Formula  System  Functional  Remark  Result
a-InGaO (In:Ga = 1:5)  Ga atom (bonded to 4 O at 1.80 to 1.94 Å) (the higher in coupling of 2 such), defect-free, quenched sample 5  HSE06 on r²SCAN geometries  such values missed their lab check; a learned potential made the glass  ⁷¹Ga quadrupole coupling C_Q (eQV_zz/h) 23.5 MHz
amorphous mixed oxide of indium, gallium and zinc in the atomic proportions 3:1:1  Ga atom (bonded to 4 O; 3.75 Å from the defect) at an O vacancy (charge +2; the missing O was bonded to 3 In; nearest metals In at 2.2 Å, In at 2.5 Å, In at 3.1 Å, Ga at 3.5 Å and In at 3.5 Å)  HSE06 on r²SCAN geometries  such values missed their lab check; a learned potential made the glass  ⁷¹Ga quadrupole coupling C_Q (eQV_zz/h) 28.9 MHz
a-InGaO (In:Ga = 1:2)  Ga atom (bonded to 4 O and 1 H; to 5 O without the defect; 1.75 Å from the defect) at an O vacancy holding one H (charge -1; as H on metal; the missing O was bonded to 1 In and 3 Ga; nearest metals Ga at 1.7 Å, Ga at 1.9 Å, Ga at 2.2 Å, In at 2.5 Å and Ga at 3.4 Å)  LAK on r²SCAN geometries  such values missed their lab check; a learned potential made the glass; it may ionize in a larger cell; metals trap two of the electrons, and in HSE06 such forms are almost never as stable as charge +1  ⁷¹Ga quadrupole coupling C_Q (eQV_zz/h) -8.9 MHz
amorphous Ga-Zn oxide (Ga:Zn = 1:5)  Ga atom (bonded to 4 O; 3.97 Å from the defect) at an O vacancy (charge 0; the missing O was bonded to 4 Zn; nearest metals Zn at 1.5 Å, Zn at 1.8 Å, Zn at 1.9 Å, Zn at 2.5 Å and Zn at 3.3 Å)  HSE06 on r²SCAN geometries  such values missed their lab check; a learned potential made the glass  ⁷¹Ga quadrupole coupling C_Q (eQV_zz/h) -10.1 MHz
a-GaZnO (Ga:Zn = 1:1)  Ga atom (bonded to 4 O at 1.84 to 1.89 Å), defect-free, quenched sample 5  DFT-r2SCAN  such values missed their lab check; a learned potential made the glass  ⁷¹Ga quadrupole coupling C_Q (eQV_zz/h) 35.3 MHz; quadrupole asymmetry parameter η 0.17
a-GaZnO (Ga:Zn = 1:2)  Ga atom (bonded to 4 O; 3.83 Å from the defect) at an O vacancy with one H 3.8 Å away (charge -1; as H on metal; the missing O was bonded to 2 Ga and 1 Zn; the metals nearest to the vacant site are Zn at 1.7 Å, Ga at 1.8 Å, Zn at 2.1 Å, Zn at 2.4 Å and Zn at 2.8 Å)  HSE06 on r²SCAN geometries  such values missed their lab check; a learned potential made the glass; metals trap two of the electrons, and in HSE06 such forms are almost never as stable as charge +1  ⁷¹Ga quadrupole coupling C_Q (eQV_zz/h) -7.3 MHz
amorphous In-Ga oxide (In:Ga = 1:1)  Ga atom (bonded to 4 O; 3.25 Å from the defect) at interstitial H (charge -1; as H on metal; nearest metals Ga at 1.6 Å, In at 2.0 Å, Ga at 2.7 Å, In at 2.7 Å and Ga at 3.3 Å)  HSE06 on r²SCAN geometries  such values missed their lab check; a learned potential made the glass; usually not the lowest form at this charge  ⁷¹Ga quadrupole coupling C_Q (eQV_zz/h) 19.6 MHz
amorphous In-Ga-Zn oxide (In:Ga:Zn = 1:4:1)  Ga atom (bonded to 6 O at 1.89 to 2.08 Å), defect-free, quenched sample 7  HSE06 on r²SCAN geometries  such values missed their lab check; a learned potential made the glass; the sign means little, as η is near 1  ⁷¹Ga quadrupole coupling C_Q (eQV_zz/h) -11.3 MHz
amorphous Ga-Zn oxide (Ga:Zn = 5:1)  Ga atom (bonded to 5 O; to 4 O without the defect; 3.33 Å from the defect) at interstitial H (charge -1; as a hydroxyl; nearest metals Zn at 2.5 Å, Ga at 2.5 Å, Ga at 2.5 Å, Ga at 2.6 Å and Ga at 2.8 Å)  HSE06 on r²SCAN geometries  such values missed their lab check; a learned potential made the glass; metals trap two of the electrons; includes a lasting rearrangement of the glass  ⁷¹Ga quadrupole coupling C_Q (eQV_zz/h) 8.9 MHz
amorphous form of Ga2O3  Ga atom (bonded to 5 O; 3.66 Å from the defect) at an O vacancy holding one H (charge +1; as H on metal; the missing O was bonded to 3 Ga; nearest metals Ga at 2.0 Å, Ga at 2.0 Å, Ga at 2.2 Å, Ga at 3.1 Å and Ga at 3.3 Å)  LAK on r²SCAN geometries  such values missed their lab check; a learned potential made the glass; the sign means little, as η is near 1  ⁷¹Ga quadrupole coupling C_Q (eQV_zz/h) 18.8 MHz
amorphous In-Ga-Zn oxide (In:Ga:Zn = 2:1:1)  Ga atom (bonded to 4 O and 1 H; to 5 O without the defect; 1.77 Å from the defect) at an O vacancy holding one H (charge +1; as H on metal; the missing O was bonded to 1 In, 2 Ga and 1 Zn; nearest metals Ga at 1.8 Å, Zn at 1.8 Å, In at 2.2 Å, Ga at 2.9 Å and In at 3.7 Å)  LAK on r²SCAN geometries  such values missed their lab check; a learned potential made the glass  ⁷¹Ga quadrupole coupling C_Q (eQV_zz/h) 32.8 MHz
amorphous mixed oxide of indium, gallium and zinc in the atomic proportions 1:3:6  Ga atom (bonded to 4 O; 3.24 Å from the defect) at an O vacancy holding one H (charge -1; as H on metal; the missing O was bonded to 1 Ga and 3 Zn; nearest metals Zn at 1.7 Å, Ga at 1.8 Å, Zn at 2.1 Å, Zn at 2.1 Å and Ga at 3.4 Å)  DFT-r2SCAN  such values missed their lab check; a learned potential made the glass; it may ionize in a larger cell; metals trap two of the electrons, and in HSE06 such forms are almost never as stable as charge +1  ⁷¹Ga quadrupole coupling C_Q (eQV_zz/h) 15.3 MHz; quadrupole asymmetry parameter η 0.57
a-InGaO (In:Ga = 2:1)  Ga atom (bonded to 5 O; 2.85 Å from the defect) at interstitial H (charge -1; as H on metal; nearest metals Ga at 1.7 Å, In at 2.2 Å, In at 2.8 Å, Ga at 2.9 Å and Ga at 3.1 Å)  DFT-r2SCAN  such values missed their lab check; a learned potential made the glass; the structure isn't a minimum in HSE06; usually not the lowest form at this charge  ⁷¹Ga quadrupole coupling C_Q (eQV_zz/h) 20.8 MHz; quadrupole asymmetry parameter η 0.04
amorphous In-Ga-Zn oxide (In:Ga:Zn = 2:1:2)  Ga atom (neighbours O at 1.82, 1.83 and 1.86 Å; H at 1.63 Å; nearest metal Zn at 2.96 Å; 1.63 Å from the defect) at an O vacancy holding two H (charge 0; as two H on metals; the missing O was bonded to 1 In, 1 Ga and 1 Zn; nearest metals Ga at 1.7 Å, Zn at 2.1 Å, In at 2.2 Å, Zn at 3.4 Å and Ga at 3.5 Å)  LAK on r²SCAN geometries  such values missed their lab check; a learned potential made the glass  ⁷¹Ga quadrupole coupling C_Q (eQV_zz/h) -9.7 MHz; quadrupole asymmetry parameter η 0.67
amorphous Ga-Zn oxide (Ga:Zn = 2:1)  Ga atom (neighbours O at 1.91, 1.92, 2.11 and 2.17 Å; H at 1.54 Å; nearest metal Ga at 2.83 Å; 1.54 Å from the defect) at an O vacancy with one H 2.6 Å away (charge -1; as H on metal; the missing O was bonded to 3 Ga; the metals nearest to the vacant site are Ga at 1.4 Å, Ga at 1.6 Å, Ga at 2.2 Å, Ga at 3.4 Å and Zn at 3.4 Å)  LAK on r²SCAN geometries  such values missed their lab check; a learned potential made the glass; metals trap two of the electrons; the sign means little, as η is near 1  ⁷¹Ga quadrupole coupling C_Q (eQV_zz/h) 39.9 MHz; quadrupole asymmetry parameter η 0.98
amorphous In-Ga-Zn oxide (In:Ga:Zn = 3:2:1)  Ga atom (bonded to 4 O; 3.14 Å from the defect) at an O vacancy holding two H (charge 0; as two H on metals; the missing O was bonded to 2 In and 1 Ga; nearest metals Ga at 2.0 Å, In at 2.0 Å, In at 2.2 Å, Ga at 3.2 Å and Ga at 3.4 Å)  HSE06 on r²SCAN geometries  such values missed their lab check; a learned potential made the glass  ⁷¹Ga quadrupole coupling C_Q (eQV_zz/h) -22.4 MHz